Relaxed structures from a DFT study of Fe on Sn's site in Zn2SnO4 (P4122)

They can include metastable forms and reference structures, such as a clean host or a free molecule. Learned potentials proposed many of the starting structures, and made any amorphous part.

A periodic cell (FeO64Sn15Zn32, charge -4, atomic moments summing to 3.9 μB), relaxed in r2SCAN with forces of up to 0.20 eV/Å left:
112
Lattice="6.133 6.133 -8.6148 6.133 -6.133 -8.6148 -6.133 6.133 -8.6148" pbc="T T T"
Zn 4.758 6.137 -23.7
O 6.077 4.568 -23.629
O 4.562 3.214 -21.626
O 4.562 6.08 -21.6
O 7.708 3.207 -21.455
Zn 6.132 4.766 -21.539
Zn 4.569 7.693 -20.46
O 2.938 4.59 -19.475
O 2.912 1.58 -19.364
O 6.199 1.563 -19.362
Sn 7.559 3.067 -19.382
O 6.191 4.578 -19.449
O 9.063 1.579 -19.307
O 2.922 7.701 -19.306
Zn 4.571 4.535 -18.292
O 7.694 0.074 -17.298
Zn 6.019 1.366 -17.273
O 7.719 2.938 -17.322
O 1.523 2.961 -17.304
O 1.559 6.19 -17.283
O 1.569 9.043 -17.313
O 4.578 0.008 -17.166
O 10.709 0.076 -17.167
Zn 0.109 1.378 -17.194
Fe 3.055 1.415 -17.238
Sn 9.199 1.441 -17.232
O 4.596 2.951 -17.165
O 4.571 6.187 -17.181
Sn 3.066 7.558 -17.232
Zn 1.556 4.536 -16.174
Zn 7.666 4.56 -16.147
Zn 4.67 0.022 -15.152
O 9.336 1.58 -15.158
O 3.21 7.699 -15.158
O -0.066 1.565 -15.103
O 3.227 1.568 -15.098
O 6.079 1.561 -15.143
Sn 4.654 3.031 -15.133
Sn -1.427 3.069 -15.082
Zn -1.382 6.136 -15.076
Zn 4.757 6.115 -15.082
O -0.058 7.698 -15.134
Sn -1.432 9.206 -15.074
O 6.071 -1.56 -15.013
O 9.329 -1.57 -15.003
O -0.062 4.581 -15.013
O 3.195 4.583 -14.994
O 6.058 4.551 -15.013
Zn 1.605 1.564 -14.036
Zn 7.668 1.566 -14.02
Zn 1.564 7.694 -14.003
O 4.554 -2.932 -13.007
O 4.572 -0.066 -12.977
O -1.577 3.205 -13.009
O 4.565 3.221 -13.015
O -1.565 6.079 -12.986
O 4.563 6.087 -12.978
Sn 3.07 -1.431 -12.925
Zn 6.137 -1.374 -12.925
Sn 9.191 -1.435 -12.922
O 1.565 -0.054 -12.865
O 7.703 -0.044 -12.872
Sn 3.073 4.697 -12.93
Zn 0.001 4.766 -12.923
Zn 6.129 4.759 -12.922
O 1.572 6.08 -12.866
O 7.701 -2.911 -12.838
O 1.572 3.214 -12.841
O 7.71 3.203 -12.843
Zn 4.576 1.568 -11.88
Zn -1.603 7.696 -11.815
O 2.931 -1.573 -10.851
O -3.191 4.526 -10.866
O 6.2 -1.576 -10.839
Zn 1.381 0.001 -10.774
Zn 7.505 -0.016 -10.768
Sn 1.432 3.071 -10.777
Sn 7.559 3.069 -10.77
O 0.056 4.565 -10.837
O 2.938 4.562 -10.85
O 6.198 4.578 -10.833
Zn 1.375 6.134 -10.765
O 6.186 -4.578 -10.709
Sn 7.606 -3.096 -10.719
O 0.057 1.562 -10.715
O 2.931 1.576 -10.692
O 6.183 1.56 -10.72
Zn 4.595 -1.571 -9.703
Zn -1.562 4.604 -9.669
Zn 4.594 4.598 -9.688
O 1.564 0.053 -8.671
O 1.573 2.929 -8.701
O -4.572 6.154 -8.673
O 4.567 0.054 -8.563
Zn -0.003 1.371 -8.616
Sn 3.066 1.433 -8.618
Zn 6.134 1.373 -8.617
O 4.542 -3.193 -8.527
O -1.57 2.906 -8.536
O 4.559 2.931 -8.534
Zn -4.568 4.604 -7.565
Zn 1.536 4.597 -7.549
O -0.053 1.557 -6.515
O 3.202 1.578 -6.544
Sn -1.427 3.069 -6.464
O 3.199 -1.573 -6.384
O -2.945 4.522 -6.368
Zn 1.556 1.569 -5.359
Sn 3.064 -1.43 -4.309
O 1.561 -0.064 -4.26
Zn -1.536 1.565 -3.216
Zn 1.467 0.026 -2.084

A periodic cell (FeO64Sn15Zn32, charge -1, atomic moments summing to 4.8 μB), relaxed in r2SCAN with forces of up to 0.12 eV/Å left:
112
Lattice="6.133 6.133 -8.6148 6.133 -6.133 -8.6148 -6.133 6.133 -8.6148" pbc="T T T"
Zn 4.748 6.137 -23.696
O 6.071 4.568 -23.638
O 4.555 3.207 -21.623
O 4.561 6.074 -21.594
O 7.715 3.209 -21.457
Zn 6.134 4.767 -21.539
Zn 4.572 7.689 -20.461
O 2.939 4.572 -19.469
O 6.205 1.568 -19.356
Sn 7.573 3.07 -19.388
O 6.2 4.572 -19.444
O 2.931 1.568 -19.274
O 9.07 1.583 -19.305
O 2.924 7.708 -19.301
Zn 4.579 4.532 -18.287
O 1.602 0.07 -17.263
O 7.686 0.079 -17.292
Zn 6.054 1.395 -17.268
O 1.572 2.916 -17.301
O 7.717 2.94 -17.326
O 1.566 6.191 -17.281
O 1.575 9.058 -17.314
O 4.526 0.07 -17.199
O 10.705 0.077 -17.174
Zn 0.069 1.391 -17.203
Fe 3.062 1.368 -17.23
Sn 9.196 1.445 -17.233
O 4.564 2.919 -17.164
O 4.566 6.192 -17.184
Zn 0.002 7.504 -17.229
Sn 3.066 7.566 -17.233
Zn 1.553 4.531 -16.18
Zn 7.672 4.568 -16.151
O 3.2 1.568 -15.191
O 9.328 1.583 -15.162
O 3.208 7.709 -15.163
Zn 4.704 0.011 -15.126
O -0.072 1.567 -15.111
O 6.06 1.559 -15.142
Sn 4.659 3.048 -15.127
Sn -1.44 3.07 -15.075
Zn -1.383 6.135 -15.074
Zn 4.757 6.121 -15.081
O -0.063 7.701 -15.129
Sn -1.438 9.201 -15.074
O 3.202 -1.59 -14.991
O 6.068 -1.561 -15.03
O 9.331 -1.577 -14.997
O -0.066 4.572 -15.021
O 3.193 4.572 -14.998
O 6.058 4.553 -15.024
Zn 1.595 1.561 -14.042
Zn 7.663 1.562 -14.014
Zn 1.561 7.691 -14.003
O 4.557 -2.929 -13.014
O 4.571 -0.065 -12.979
O -1.581 3.207 -13.006
O 4.549 3.207 -13.028
O -1.574 6.079 -12.972
O 4.564 6.077 -12.974
Sn 3.071 -1.433 -12.927
Zn 6.138 -1.385 -12.922
Sn 9.196 -1.438 -12.923
O 1.574 -0.054 -12.877
O 7.701 -0.056 -12.876
Sn 3.069 4.695 -12.93
Zn -0.001 4.767 -12.923
Zn 6.128 4.751 -12.926
O 1.572 6.075 -12.872
O 7.716 -2.927 -12.823
O 1.576 3.208 -12.843
O 7.709 3.203 -12.837
Zn 4.58 1.565 -11.871
Zn -1.596 7.695 -11.807
O 2.935 -1.573 -10.857
O -3.204 4.544 -10.859
O 2.932 4.558 -10.855
O 6.208 -1.582 -10.824
Zn 1.383 0.003 -10.776
Zn 7.508 -0.013 -10.77
Sn 1.437 3.068 -10.778
Sn 7.563 3.067 -10.769
O 0.06 4.568 -10.825
O 6.197 4.572 -10.82
Zn 1.382 6.138 -10.77
O 6.205 -4.575 -10.708
Sn 7.607 -3.085 -10.723
O 0.063 1.567 -10.72
O 2.933 1.581 -10.688
O 6.191 1.564 -10.719
Zn 4.592 -1.567 -9.698
Zn -1.565 4.601 -9.681
Zn 4.582 4.591 -9.686
O 1.57 0.062 -8.669
O 1.578 2.93 -8.708
O 4.563 0.06 -8.566
Zn -0.002 1.372 -8.619
Sn 3.069 1.44 -8.617
O 4.548 -3.196 -8.524
O -1.575 2.924 -8.536
O 4.556 2.931 -8.529
Zn -4.571 4.601 -7.552
Zn 1.548 4.593 -7.552
O -0.059 1.565 -6.515
O 3.2 1.579 -6.547
Sn -1.431 3.068 -6.467
O 3.197 -1.573 -6.378
Zn 1.553 1.563 -5.367
Sn 3.062 -1.435 -4.309
O 1.563 -0.064 -4.255
Zn -1.531 1.563 -3.222
Zn 1.431 0.011 -2.108

A periodic cell (FeO64Sn15Zn32, charge +1, atomic moments summing to 2.9 μB), relaxed in r2SCAN with forces of up to 0.23 eV/Å left:
112
Lattice="6.133 6.133 -8.6148 6.133 -6.133 -8.6148 -6.133 6.133 -8.6148" pbc="T T T"
O 6.088 4.581 -23.659
Zn 4.732 6.129 -23.69
O 4.561 3.203 -21.619
O 4.564 6.069 -21.592
O 7.718 3.211 -21.461
Zn 6.138 4.765 -21.54
Zn 4.57 7.685 -20.459
O 2.934 4.551 -19.463
Sn 7.586 3.067 -19.392
O 6.198 4.559 -19.432
O 6.208 1.563 -19.324
O 9.085 1.579 -19.304
O 2.92 7.718 -19.299
O 2.992 1.563 -19.137
Zn 4.572 4.561 -18.314
O 7.679 0.067 -17.284
Zn 6.108 1.396 -17.266
O 1.691 2.849 -17.275
O 7.701 2.927 -17.321
O 1.572 6.186 -17.284
O 1.583 9.085 -17.316
O 10.716 0.066 -17.181
O 1.736 0.191 -17.222
O 4.395 0.192 -17.245
Zn 0.022 1.395 -17.202
Fe 3.066 1.448 -17.232
Sn 9.198 1.433 -17.234
O 4.441 2.85 -17.189
O 4.561 6.186 -17.18
Sn 3.068 7.576 -17.23
Zn 1.559 4.56 -16.151
O 3.138 1.564 -15.328
O 6.013 1.544 -15.18
O 9.314 1.579 -15.163
O 3.211 7.718 -15.163
Zn 4.71 -0.005 -15.091
O -0.075 1.563 -15.143
Sn -1.452 3.066 -15.074
Sn 4.657 3.058 -15.118
O 6.048 4.538 -15.058
Zn -1.379 6.139 -15.078
Zn 4.759 6.133 -15.079
O -0.053 7.697 -15.134
Sn -1.421 9.2 -15.08
O 9.343 -1.582 -14.992
O 3.23 -1.549 -15.002
O 6.061 -1.549 -15.045
O -0.067 4.559 -15.032
O 3.198 4.551 -15.004
Zn 1.54 1.558 -14.025
Zn 7.647 1.552 -14.016
Zn 1.562 7.687 -14.004
O 4.573 -2.924 -13.009
O 4.566 -0.056 -12.988
O -1.586 3.21 -13.004
O 4.527 3.171 -13.047
O -1.58 6.079 -12.962
O 4.576 6.062 -12.974
Sn 3.072 -1.436 -12.92
Zn 6.135 -1.392 -12.915
Sn 9.2 -1.439 -12.925
O 1.578 -0.053 -12.888
O 7.69 -0.071 -12.877
Sn 3.066 4.693 -12.929
Zn 6.13 4.739 -12.936
Zn -0.006 4.764 -12.922
O 1.569 6.068 -12.873
O 7.738 -2.96 -12.8
O 1.571 3.203 -12.844
O 7.691 3.207 -12.843
Zn 4.563 1.551 -11.838
Zn -1.543 7.69 -11.824
O 2.934 -1.57 -10.856
O 2.922 4.55 -10.86
O 6.216 -1.595 -10.792
Zn 1.378 0.005 -10.772
Zn 7.507 -0.001 -10.771
Sn 1.42 3.065 -10.767
Sn 7.555 3.064 -10.77
O -3.231 4.584 -10.847
O 0.045 4.581 -10.805
O 6.203 4.585 -10.805
Zn 1.4 6.129 -10.775
O 6.25 -4.589 -10.672
Sn 7.608 -3.075 -10.731
O 0.052 1.563 -10.714
O 2.919 1.579 -10.687
O 6.187 1.563 -10.715
Zn 4.576 -1.552 -9.688
Zn -1.588 4.594 -9.7
Zn 4.569 4.572 -9.693
O 1.57 0.062 -8.672
O 1.573 2.929 -8.701
O 4.562 0.061 -8.563
Zn 0.001 1.368 -8.618
Sn 3.066 1.442 -8.617
Zn 6.131 1.367 -8.614
O 4.563 -3.207 -8.53
O 4.56 2.928 -8.533
O -1.583 2.952 -8.536
Zn 1.555 -1.552 -7.548
Zn -4.545 4.593 -7.536
Zn 1.562 4.574 -7.542
O -0.054 1.563 -6.518
O 3.213 1.58 -6.547
Sn -1.423 3.062 -6.468
O 3.197 -1.572 -6.379
Zn 1.569 1.555 -5.394
Sn 3.058 -1.437 -4.313
O 1.565 -0.056 -4.249
Zn -1.516 1.553 -3.223
Zn 1.421 -0.005 -2.147

A periodic cell (FeO64Sn15Zn32, charge +3, atomic moments summing to 1 μB), relaxed in r2SCAN with forces of up to 0.14 eV/Å left:
112
Lattice="6.133 6.133 -8.6148 6.133 -6.133 -8.6148 -6.133 6.133 -8.6148" pbc="T T T"
Zn 4.715 6.126 -23.692
O 6.074 4.575 -23.615
O 4.555 3.194 -21.606
O 4.57 6.073 -21.587
O 7.727 3.192 -21.454
Zn 6.116 4.724 -21.507
Zn 4.564 7.692 -20.452
O 2.94 4.559 -19.473
Sn 7.586 3.061 -19.382
O 6.197 4.553 -19.421
O 6.203 1.557 -19.321
O 9.077 1.568 -19.304
O 2.917 7.741 -19.299
O 2.945 1.521 -19.185
Zn 4.568 4.633 -18.341
Fe 3.159 1.575 -17.361
O 4.475 0.219 -17.263
Zn 6.147 1.346 -17.278
O 1.684 2.87 -17.339
O 7.68 2.9 -17.309
O 1.581 6.194 -17.288
O 1.583 9.079 -17.303
O 10.769 0.092 -17.174
Sn 9.212 1.42 -17.234
Zn 0.021 1.498 -17.191
O 4.577 6.198 -17.165
Zn 0.011 7.512 -17.231
Sn 3.08 7.58 -17.235
O 4.432 2.891 -17.138
O 1.91 0.339 -16.598
Zn 1.543 4.555 -16.176
Zn 1.586 10.518 -15.98
O 2.644 1.073 -15.566
Zn 4.695 -0.059 -15.161
O 5.964 1.531 -15.186
O 9.286 1.592 -15.165
O 3.228 7.703 -15.16
O -0.146 1.577 -15.127
Sn -1.488 3.088 -15.072
Sn 4.812 3.168 -15.132
O 6.134 4.629 -15.062
Zn -1.361 6.139 -15.084
Zn 4.769 6.174 -15.068
O -0.041 7.706 -15.136
Sn -1.431 9.197 -15.07
O 9.35 -1.573 -14.996
O 6.072 -1.545 -15.049
O 3.198 4.45 -15.02
O -0.063 4.554 -15.033
Zn 7.662 1.557 -13.997
Zn 1.571 7.664 -13.996
Zn 1.31 1.524 -13.872
O 4.542 -0.033 -13.058
O 4.548 3.15 -13.087
O 4.598 -2.935 -12.994
O -1.599 3.217 -12.995
O 4.574 6.039 -12.996
O -1.564 6.081 -12.982
Sn 3.087 -1.451 -12.897
Zn 6.128 -1.364 -12.93
Sn 9.199 -1.429 -12.931
O 1.556 -0.097 -12.852
O 7.684 -0.058 -12.874
Sn 3.066 4.657 -12.942
Zn -0.005 4.755 -12.925
Zn 6.147 4.769 -12.921
O 1.579 6.043 -12.886
O 7.732 -2.943 -12.821
O 1.561 3.181 -12.845
O 7.678 3.228 -12.843
Zn 4.57 1.537 -11.852
Zn -1.527 7.678 -11.851
Zn 4.594 7.669 -11.844
O 2.944 4.539 -10.874
Sn 7.582 -3.045 -10.761
O 2.938 -1.58 -10.842
O 6.2 -1.558 -10.822
Zn 1.388 0.001 -10.765
Zn 7.51 0.026 -10.775
Sn 1.429 3.073 -10.764
Sn 7.556 3.092 -10.762
O -3.251 4.63 -10.835
O 0.055 4.584 -10.821
O 6.226 4.636 -10.789
Zn 1.422 6.121 -10.791
O 6.245 -4.594 -10.652
O 0.059 1.565 -10.719
O 2.931 1.582 -10.703
O 6.186 1.587 -10.714
Zn 4.581 -1.543 -9.688
Zn -1.572 4.612 -9.705
Zn 4.577 4.595 -9.682
O 1.586 0.074 -8.697
O 1.586 2.925 -8.702
O 1.577 6.179 -8.68
O 4.586 0.068 -8.56
Zn 0.018 1.388 -8.626
Sn 3.09 1.45 -8.637
O 4.548 -3.191 -8.533
O 4.576 2.941 -8.533
O -1.582 2.961 -8.537
Zn 1.621 -1.534 -7.592
Zn 1.575 4.563 -7.543
O 3.229 1.576 -6.564
O -0.026 1.565 -6.538
Sn -1.391 3.048 -6.459
O 3.203 -1.547 -6.383
O -2.884 4.518 -6.354
Zn 1.594 1.58 -5.427
Sn 3.063 -1.426 -4.315
O 1.578 -0.036 -4.299
Zn 1.408 0.056 -2.301

A periodic cell (FeO64Sn15Zn32, charge +1, net moment 3 μB), relaxed in HSE06 with forces of up to 0.15 eV/Å left:
112
Lattice="6.133 6.133 -8.6148 6.133 -6.133 -8.6148 -6.133 6.133 -8.6148" pbc="T T T"
Zn 4.732 6.129 -23.692
O 4.555 3.193 -21.623
O 4.558 6.054 -21.589
Zn 6.138 4.753 -21.539
O 7.725 3.205 -21.448
Zn 4.57 7.684 -20.464
O 2.935 4.541 -19.473
Sn 7.59 3.069 -19.387
O 6.209 4.553 -19.428
O 6.22 1.572 -19.32
O 9.078 1.586 -19.292
O 2.92 7.727 -19.29
O 2.989 1.57 -19.115
Zn 4.571 4.575 -18.318
O 7.685 0.08 -17.28
Zn 6.114 1.407 -17.254
O 1.704 2.848 -17.287
O 7.709 2.928 -17.325
O 1.578 6.206 -17.28
O 1.593 9.092 -17.322
O 10.712 0.08 -17.185
O 1.754 0.204 -17.221
O 4.377 0.205 -17.244
Zn 0.018 1.406 -17.211
Sn 9.198 1.438 -17.233
Fe 3.065 1.456 -17.232
O 4.429 2.848 -17.178
O 4.555 6.203 -17.185
Zn -0.002 7.513 -17.225
Sn 3.068 7.585 -17.23
Zn 1.561 4.576 -16.148
O 3.143 1.571 -15.35
O 6.011 1.555 -15.165
O 9.32 1.585 -15.175
O 3.21 7.726 -15.171
Zn 4.714 -0.002 -15.077
O -0.088 1.572 -15.144
Sn -1.457 3.068 -15.079
Sn 4.655 3.061 -15.118
O 6.037 4.536 -15.065
Zn -1.385 6.137 -15.077
Zn 4.752 6.135 -15.081
O -0.066 7.705 -15.125
Sn -1.43 9.199 -15.079
O 3.233 -1.562 -14.981
O 9.341 -1.588 -14.981
O 3.197 4.541 -14.993
O -0.077 4.553 -15.038
O -0.059 10.703 -15.045
Zn 7.66 1.541 -14.013
Zn 1.525 1.55 -14.027
Zn 1.56 7.683 -14
O 4.523 3.168 -13.057
O 4.57 -2.929 -13.014
O 4.558 -0.067 -12.98
O -1.595 3.206 -13.017
O 4.569 6.046 -12.974
O -1.584 6.065 -12.958
Sn 9.2 -1.451 -12.922
Sn 3.072 -1.443 -12.914
Zn 6.132 -1.396 -12.913
O 1.582 -0.067 -12.893
O 7.697 -0.088 -12.876
Sn 3.067 4.683 -12.93
Zn 6.133 4.737 -12.937
Zn -0.007 4.752 -12.927
O 1.575 6.053 -12.875
O 7.743 -2.965 -12.793
O 1.577 3.195 -12.841
O 7.693 3.203 -12.839
Zn 4.568 1.551 -11.838
Zn -1.526 7.682 -11.823
O 2.936 -1.579 -10.861
O 2.923 4.544 -10.871
O -3.233 4.571 -10.867
O 6.228 -1.597 -10.784
Zn 1.384 0.005 -10.772
Zn 7.513 0.002 -10.769
Sn 1.428 3.064 -10.769
Sn 7.56 3.067 -10.772
O 0.059 4.57 -10.806
O 6.214 4.581 -10.799
Zn 1.4 6.13 -10.772
O 6.253 -4.578 -10.685
Sn 7.609 -3.073 -10.732
O 0.064 1.571 -10.726
O 2.923 1.586 -10.679
O 6.2 1.572 -10.716
Zn 4.578 -1.549 -9.682
Zn -1.594 4.584 -9.724
Zn 4.571 4.577 -9.69
O 1.574 0.076 -8.669
O 1.581 2.933 -8.711
O 4.558 0.076 -8.565
Zn 0.001 1.381 -8.625
Sn 3.066 1.448 -8.618
O 4.555 -3.206 -8.525
O 4.551 2.934 -8.524
O -1.592 2.96 -8.53
Zn 1.555 -1.548 -7.552
Zn -4.539 4.582 -7.511
Zn 1.559 4.576 -7.545
O 3.21 1.586 -6.557
O -0.067 1.571 -6.519
Sn -1.429 3.062 -6.467
O 3.196 -1.58 -6.372
O -0.084 4.579 -6.435
Zn 1.565 1.551 -5.398
Sn 3.056 -1.444 -4.318
O 1.573 -0.066 -4.255
Zn -1.528 1.543 -3.223
Zn 1.417 -0.002 -2.159

A periodic cell (FeO64Sn15Zn32, charge -1, net moment 5 μB), relaxed in HSE06:
112
Lattice="6.133 6.133 -8.6148 6.133 -6.133 -8.6148 -6.133 6.133 -8.6148" pbc="T T T"
Zn 4.745 6.135 -23.698
O 4.547 3.2 -21.631
O 4.557 6.059 -21.592
Zn 6.134 4.754 -21.541
O 7.723 3.202 -21.448
Zn 4.577 7.686 -20.465
O 2.939 4.562 -19.477
O 6.216 1.575 -19.357
Sn 7.58 3.068 -19.386
O 6.213 4.564 -19.441
O 2.934 1.579 -19.267
O 9.07 1.588 -19.294
O 2.93 7.717 -19.293
Zn 4.581 4.541 -18.286
O 1.606 0.082 -17.265
O 7.696 0.087 -17.287
Zn 6.059 1.399 -17.264
O 1.578 2.923 -17.308
O 7.725 2.943 -17.332
O 1.57 6.208 -17.278
O 1.584 9.062 -17.325
O 4.524 0.082 -17.199
O 10.699 0.087 -17.178
Zn 0.069 1.398 -17.203
Fe 3.064 1.386 -17.231
Sn 9.197 1.449 -17.233
O 4.558 2.923 -17.156
O 4.562 6.208 -17.187
Zn 0.002 7.518 -17.23
Sn 3.066 7.573 -17.233
Zn 1.552 4.541 -16.179
Zn 7.669 4.576 -16.154
O 3.197 1.58 -15.197
O 9.328 1.588 -15.172
O 3.202 7.717 -15.172
Zn 4.695 0.015 -15.126
O -0.085 1.575 -15.108
O 6.048 1.568 -15.134
Sn 4.655 3.049 -15.123
Sn -1.447 3.07 -15.077
Zn -1.389 6.134 -15.074
Zn 4.748 6.124 -15.082
O -0.077 7.708 -15.126
Sn -1.445 9.202 -15.075
O 3.198 -1.597 -14.981
O 9.329 -1.584 -14.985
O -0.08 4.564 -15.026
O 3.193 4.562 -14.988
O 6.045 4.55 -15.031
O -0.075 10.692 -15.029
Zn 7.662 1.55 -14.015
Zn 1.589 1.553 -14.041
Zn 1.555 7.685 -14
O 4.55 -2.937 -13.017
O 4.562 -0.077 -12.975
O -1.591 3.202 -13.016
O 4.544 3.201 -13.033
O -1.578 6.062 -12.971
O 4.558 6.06 -12.974
Sn 3.071 -1.44 -12.926
Zn 6.134 -1.392 -12.92
Sn 9.196 -1.446 -12.92
O 1.577 -0.071 -12.88
O 7.706 -0.073 -12.876
Sn 3.069 4.687 -12.931
Zn 6.13 4.741 -12.929
Zn -0.002 4.753 -12.925
O 1.575 6.059 -12.873
O 7.72 -2.931 -12.816
O 1.584 3.201 -12.835
O 7.715 3.195 -12.833
Zn 4.579 1.558 -11.867
Zn -1.591 7.685 -11.809
O 2.937 -1.581 -10.866
O -3.199 4.536 -10.869
O 2.936 4.55 -10.865
O 6.22 -1.584 -10.818
Zn 1.388 0.001 -10.776
Zn 7.516 -0.009 -10.768
Sn 1.443 3.071 -10.777
Sn 7.573 3.066 -10.771
O 0.073 4.56 -10.822
O 6.217 4.565 -10.82
Zn 1.386 6.135 -10.767
O 6.217 -4.566 -10.715
Sn 7.61 -3.085 -10.726
O 0.076 1.575 -10.725
O 2.931 1.589 -10.677
O 6.204 1.572 -10.725
Zn 4.595 -1.559 -9.696
Zn -1.56 4.608 -9.679
Zn 4.593 4.598 -9.694
O 1.574 0.079 -8.667
O 1.585 2.938 -8.713
O 4.558 0.078 -8.569
Zn -0.003 1.386 -8.619
Sn 3.067 1.449 -8.617
O 4.54 -3.192 -8.518
O -1.585 2.929 -8.525
O 4.548 2.939 -8.524
Zn -4.575 4.608 -7.556
Zn 1.539 4.598 -7.542
O 3.2 1.588 -6.557
O -0.071 1.572 -6.51
Sn -1.441 3.066 -6.464
O 3.195 -1.582 -6.37
O -0.085 4.565 -6.415
Zn 1.552 1.558 -5.367
Sn 3.062 -1.442 -4.311
O 1.571 -0.078 -4.261
Zn -1.529 1.55 -3.22
Zn 1.439 0.015 -2.11

A periodic cell (FeO64Sn15Zn32, charge +2), relaxed in HSE06 with forces of up to 0.16 eV/Å left:
112
Lattice="6.133 6.133 -8.6148 6.133 -6.133 -8.6148 -6.133 6.133 -8.6148" pbc="T T T"
Zn 4.734 6.121 -23.698
O 4.558 3.197 -21.617
O 4.565 6.056 -21.595
O 7.749 3.211 -21.46
Sn 3.072 4.687 -21.527
Zn 6.144 4.757 -21.533
Zn 4.577 7.675 -20.466
O 2.951 4.554 -19.463
Sn 7.605 3.076 -19.398
O 6.222 4.552 -19.436
O 6.233 1.569 -19.319
O 9.09 1.59 -19.295
Sn 1.498 3.088 -19.304
O 2.929 7.756 -19.292
O 3.03 1.606 -19.034
Zn 4.59 4.558 -18.308
O 7.679 0.091 -17.281
O 4.34 0.204 -17.305
Zn 6.142 1.479 -17.257
O 1.678 2.826 -17.28
O 7.722 2.929 -17.333
O 1.578 6.2 -17.287
O 1.601 9.088 -17.32
O 10.731 0.091 -17.188
O 1.804 0.204 -17.165
Fe 3.073 1.327 -17.233
Sn 9.205 1.43 -17.234
Zn 0.003 1.478 -17.212
O 4.468 2.826 -17.19
O 4.566 6.201 -17.181
Zn 0 7.507 -17.222
Sn 3.071 7.565 -17.236
Zn 1.554 4.557 -16.161
Zn 1.591 10.617 -16.064
O 3.113 1.606 -15.434
O 5.985 1.537 -15.178
O -0.089 1.569 -15.151
O 9.319 1.59 -15.173
Sn 4.646 3.087 -15.166
O 3.216 7.757 -15.179
Sn -1.462 3.076 -15.07
O 6.051 4.532 -15.074
Zn -1.379 6.138 -15.082
Zn 4.77 6.14 -15.083
O -0.061 7.706 -15.122
Sn -1.428 9.197 -15.074
O 9.347 -1.589 -14.973
O 3.272 -1.506 -15.003
Zn 4.782 -0.01 -15.001
O -0.078 4.552 -15.033
O 3.192 4.553 -15.005
O -0.051 10.698 -15.032
Zn 7.67 1.535 -14.007
Zn 1.5 1.559 -14.015
Zn 1.568 7.676 -14.003
O 4.515 3.156 -13.098
O 4.576 -2.928 -13.017
O 4.578 -0.067 -12.967
O -1.604 3.211 -13.009
Zn 6.128 4.709 -12.964
O 4.58 6.043 -12.982
Sn 3.086 -1.434 -12.912
Zn 6.15 -1.425 -12.89
O 1.598 -0.061 -12.907
O 7.696 -0.089 -12.871
O 1.585 3.197 -12.852
Sn 3.07 4.687 -12.94
Zn 0 4.757 -12.936
O -1.587 6.072 -12.947
O 1.579 6.056 -12.874
O 7.761 -2.977 -12.757
O 7.699 3.205 -12.836
Zn 4.57 1.566 -11.839
Zn -1.49 7.693 -11.839
O 2.949 -1.575 -10.866
O 2.931 4.545 -10.88
O -3.261 4.627 -10.852
O 6.226 -1.6 -10.779
Zn 1.39 0.005 -10.772
Zn 7.507 0.008 -10.77
Sn 1.439 3.066 -10.782
Sn 7.554 3.067 -10.766
O 0.061 4.565 -10.821
O 6.204 4.572 -10.812
Zn 1.409 6.121 -10.771
O 6.292 -4.595 -10.676
O 0.073 1.574 -10.732
O 2.928 1.59 -10.683
O 6.2 1.575 -10.716
Zn -1.581 4.481 -9.791
Zn 4.58 -1.538 -9.674
Zn 4.57 4.578 -9.683
O 1.583 0.081 -8.678
O 1.589 2.936 -8.722
O 4.561 0.081 -8.561
Zn 0.011 1.375 -8.632
Sn 3.073 1.451 -8.618
O 4.555 -3.203 -8.521
O 4.556 2.936 -8.519
O -1.59 2.953 -8.533
Zn 1.564 -1.537 -7.565
Zn 1.575 4.577 -7.556
O 3.216 1.589 -6.554
O -0.057 1.575 -6.523
Sn -1.408 3.069 -6.472
O 3.194 -1.574 -6.374
O -0.058 4.573 -6.427
Zn 1.574 1.565 -5.401
Sn 3.059 -1.436 -4.329
O 1.567 -0.068 -4.272
Zn -1.526 1.535 -3.231
Zn 1.362 -0.009 -2.237
